With PBE, we obtain for Ta3Nb4N7 (I4/mmm) (-2% biaxial strain in the (001) plane) a strain normal to the (001) plane of 1.480 %. With PBE, we obtain for GeSi13 (R3m) (-1% uniaxial strain along [1-100]) a mean transverse strain of 0.202 %.